formula & space group & case & method & remark & result \\
\hline
SrAg₆Zn₆ & C2/m & neutral Zn antisite on the Ag site (site 2 of 3), 26-atom supercell & r2SCAN meta-GGA & - & mean radial displacement of the defect's first coordination shell (positive outward) -0.019 Å; maximum displacement of a host atom from its unrelaxed position 0.079 Å \\
VCrB2 & Amm2 & neutral B vacancy (site 2 of 2), 28-atom cell, from the pure elements & DFT (PBEsol) & - & formation energy E_f 2.21 eV \\
Hf2PbC & P63/mmc & (11-20) surface, 5.0 Å film & r2SCAN meta-GGA & - & DOS near EF (about ±0.2 eV) 0.595 states/eV per atom \\
Sn₃Ge₈Si₃ & Cm & Ge-site Al (site 5 of 8), 1 in every 16 substituted & optB88-vdW & doubtful: it includes the strain energy of another functional's geometry & energy of substitution -0.18 eV \\
V₅MnRu₆ & Cmmm & - & PBEsol+DMFT & not the ground state & maximum PM-phase persistent d-shell moment 3.541 μB; maximum instantaneous local moment of a d shell 3.712 μB \\
Y5SbSe4 & C2/m & Br substituting for Se (site 2 of 2), 1 in 20 & DFT-LDA & doubtful: it includes the strain energy of another functional's geometry & energy of substitution 1.28 eV \\
Mn₂Fe & C2/m & - & HSE06 hybrid DFT & - & DOS near EF (about ±0.2 eV) 0.741 states/eV per atom \\
IrCo₂Ni & P-6m2 & - & HSE03 & - & net magnetic moment μ 1.43 μB per atom \\
Ti₅Cu₃Al₂ & P3m1 & neutral Al antisite on the Cu site (site 2 of 3), 40-site supercell, all Δμ = 0 relative to the elemental phases & HSE06 hybrid DFT & doubtful: it includes the strain energy of another functional's geometry & formation energy E_f -0.73 eV \\
NaSrRhF₆ & P312 & - & DD-r2SCANH & - & calculated widest band gap in the vicinity of the Fermi level 8.470 eV; calculated energy gap between occupied and unoccupied states 8.470 eV \\
HfCo₄Zn₈ & C2/m & neutral Co antisite on the Zn site (12-fold site), 26-atom supercell & r2SCAN meta-GGA & - & DOS near EF (about ±0.4 eV) 0.469 states/eV per atom; DOS spin polarization near EF -18.39 %; total spin moment per cell 13.46 μB; highest spin moment of any atom 1.817 μB \\
ScAlN₂ & R3m & N-site S (next to 4 Sc), 1 in every 16 substituted & r2SCAN meta-GGA & - & unit cell dimension a 3.278 Å; length of lattice vector c 32.98 Å; average distance from the impurity site to the 4 nearest atoms 2.427 Å; volume change per atom 3.142 % \\